First-principles data

Q: What does optB88-vdW give for the (1 0 0) surface plane of calcium iridium nickel phosphide CaIrNiP2 (space group I-4m2) (3.9 Å thick layer)?
A: The work function is 3.83 eV.

Q: What does hybrid DFT (HSE06) give for the (0 1 0) surface plane of Mg-Pd-Au compound Mg2PdAu6 (space group C2/m) (7.9 Å thick layer)?
A: The work function is 4.36 eV.

Task: estimate the vdW-DF2 result for the (1 1 0) surface plane of Ta-Nb-Mo compound Ta4NbMo5 (space group P4/mmm) (6.8 Å thick layer).
Answer: work function 4.37 eV

Task: estimate the DFT (PBEsol) result for the (0001) surface plane of Ti-Mo compound TiMo2 (space group P-3m1) (8.3 Å thick layer).
Answer: work function 3.92 eV

Q: What does DFT (PBEsol) give for the (10-10) surface plane of Sc-Pt-Ag compound Sc3Pt2Ag3 (space group P-62m) (12.5 Å thick layer)?
A: The work function is 3.70 eV.

Task: estimate the DFT (PBEsol) result for the (1 0 0) surface plane of perovskite TiGdO3 (5.6 Å thick layer).
Answer: work function 2.97 eV

Task: estimate the DFT (r2SCAN) result for the (1 0 0) surface plane of Sc-Pd compound Sc3Pd2 (space group P4/mbm) (10.9 Å thick layer).
Answer: work function 3.63 eV

Q: What does r²SCAN+D3(BJ) give for a sheet of Bi3Se4 (space group R-3m) (2 layers)?
A: The work function is 4.62 eV.

Q: What does hybrid DFT (HSE06) give for the (10-11) surface plane of Ir-Pd-Sn compound Ir2PdSn4 (space group R-3m) (10.8 Å thick layer)?
A: The work function is 4.32 eV.

Task: estimate the DFT (LDA) result for a neutral S vacancy in a sheet of MnS2 (36-atom cell).
Answer: work function 5.98 eV

Q: What does r²SCAN+rVV10 give for the (1 0 0) surface plane of palladium zinc silicide Pd6ZnSi (space group I4/mmm) (10.1 Å thick layer)?
A: The work function is 4.96 eV.

Q: What does v2-sregTM give for the (1 0 0) surface plane of Hf-W-Ga compound Hf2WGa2 (space group P4/mbm) (3.4 Å thick layer)?
A: The work function is 4.10 eV.